Au3Cu (Pmmm) by MS-PBEl (remark: doubtful: it includes the strain energy of another functional's geometry) -> formation energy per atom -0.04 eV atom⁻¹; vs measured: Au3Cu (phase not stated): formation enthalpy -16.1 kJ/mol (298 K)
Rh2YCeP2 (#7) by SOGGA (remark: doubtful: it includes the strain energy of another functional's geometry) -> formation energy per atom -1.26 eV atom⁻¹
Sn2IrLa6 (#189) by r²SCAN -> formation energy per atom -0.70 eV atom⁻¹
ordered In0.5Al0.25Ga0.25Se (#6) by AM05 -> formation energy per atom -0.48 eV atom⁻¹
ordered Hf2CoNiSi0.5Ge3.5 (#8) by PBEsol -> formation energy per atom -0.48 eV atom⁻¹
Sc4Pt2AgZn (R-3m) by SevenNet-0 (machine-learned potential) -> formation energy per atom -0.85 eV atom⁻¹
Sc3Sn3Si2 (P-62m) by MS2 (remark: doubtful: it includes the strain energy of another functional's geometry) -> formation energy per atom -0.47 eV atom⁻¹
CuNb6As2 (#189) by MS-PBEl -> formation energy per atom -0.32 eV atom⁻¹
Pt2V5Ti (#115) by HSE06 -> formation energy per atom -0.57 eV atom⁻¹
Ti4MoIr3 (I4/mmm) by r²SCAN -> formation energy per atom -0.87 eV atom⁻¹
Ni2Co8Fe3 (#12) by PBEsol -> formation energy per atom 0.01 eV atom⁻¹
Ba4Pb2HfO8 (I4/mmm) by WC (remark: doubtful: it includes the strain energy of another functional's geometry) -> formation energy per atom -2.50 eV atom⁻¹
CoLaSr (#63) by HSE06 (remark: doubtful: it includes the strain energy of another functional's geometry) -> formation energy per atom 0.27 eV atom⁻¹
GaInCa2PN (#44) by PBEsol -> formation energy per atom -0.64 eV atom⁻¹
Ga5InTeSe3S2 (#8) by MACE-MPA-0 (machine-learned potential) (remark: doubtful: it includes the strain energy of another functional's geometry) -> formation energy per atom -0.54 eV atom⁻¹
ZnCoY2 (#225) by LDA (remark: doubtful: it includes the strain energy of another functional's geometry) -> formation energy per atom -0.22 eV atom⁻¹
Mg4Ca8Sr (#139) by r²SCAN -> formation energy per atom -0.01 eV atom⁻¹
Cu5Rh3 (#65) by SevenNet-l3i5 (machine-learned potential) -> formation energy per atom 0.09 eV atom⁻¹
Fe3Co3Ga2 (Pmmm) by PBEsol -> formation energy per atom -0.16 eV atom⁻¹
Zn8Cu (#139) by PET-MAD-S 1.6 (machine-learned potential) -> formation energy per atom -0.02 eV atom⁻¹
Au3La3AsP2H3 (#146) by PBEsol -> formation energy per atom -0.86 eV atom⁻¹
spinel magnesium orthogermanate by SevenNet-0+D3(BJ) (machine-learned potential) -> formation energy per atom -2.47 eV atom⁻¹
Ga4PdSr (#63) by r²SCAN -> formation energy per atom -0.50 eV atom⁻¹
SrSbS2I (#11) by PET-OMat-S (machine-learned potential) -> formation energy per atom -1.12 eV atom⁻¹